1. silicon-I, Te substitutional next to a Pt substitutional, charge +1, spin 1/2, about Cs symmetry, nucleus: Si with 4 Si at 2.35 to 2.36 Å, 5.88 Å from the atom with the most spin, mean of 2 alike: HSE06 (remark: the isotropic part lacks core polarization) weakest principal silicon-29 hyperfine coupling -19.3 MHz, intermediate-magnitude principal value of the ²⁹Si hyperfine tensor -19.9 MHz, largest-magnitude principal component of A(²⁹Si) -32.0 MHz
2. 4H-silicon carbide, vacant Si site next to S on the C site, 4H polytype, charge 0, spin 1, on the hexagonal site of C and the hexagonal site of Si, about Cs symmetry, nucleus: Si with 4 C at 1.83 to 1.91 Å, 1.83 Å from the atom with the most spin, mean of 2 alike, the higher in isotropic coupling's size of 2 such: HSE06 (remark: the isotropic part lacks core polarization) weakest principal silicon-29 hyperfine coupling 12.6 MHz, intermediate-magnitude principal value of the ²⁹Si hyperfine tensor 13.8 MHz, largest-magnitude principal component of A(²⁹Si) 14.5 MHz
3. α-quartz silica, Ge on the Si site next to Ga on the Si site, charge 0, spin 1/2, about C1 symmetry, nucleus: Si with 4 O at 1.59 to 1.62 Å, 3.52 Å from the atom with the most spin: HSE06 (remark: HSE06, which gave the structure, may spread the hole too far; the isotropic part lacks core polarization) weakest principal silicon-29 hyperfine coupling 0.22 MHz, intermediate-magnitude principal value of the ²⁹Si hyperfine tensor 1.11 MHz, largest-magnitude principal component of A(²⁹Si) 1.17 MHz
4. hafnon (hafnium silicate), P on the Si site next to La on the Hf site, charge +1, spin 1/2, about C2v symmetry, nucleus: Si with 4 O at 1.61 to 1.62 Å, 4.18 Å from the atom with the most spin, mean of 2 alike: HSE06 (remark: the isotropic part lacks core polarization) weakest principal silicon-29 hyperfine coupling 7.48 MHz, intermediate-magnitude principal value of the ²⁹Si hyperfine tensor 8.84 MHz, largest-magnitude principal component of A(²⁹Si) 8.92 MHz
5. zinc-blende Si0.5Ge0.5 [F-43m], Re on the Si site, an ordered alloy, charge +1, spin 1, about Td symmetry, nucleus: Si with 4 Ge at 2.40 Å, 7.85 Å from the atom with the most spin, mean of 12 alike: HSE06 (remark: a mean over unlike nuclei or directions; the isotropic part lacks core polarization) weakest principal silicon-29 hyperfine coupling -0.36 MHz, intermediate-magnitude principal value of the ²⁹Si hyperfine tensor -0.55 MHz, largest-magnitude principal component of A(²⁹Si) -0.68 MHz